DFT results

formula; symmetry; theory; remark; energy relative to the I4/m order [meV/atom]
Sr2RuMnO6; P4/mcc; mBEEF; doubtful: it includes the strain energy of another functional's geometry; -37.76
Sr2ScNbO6; P4/mbm, tetragonal; DFT-LDA; doubtful: it includes the strain energy of another functional's geometry; 57.61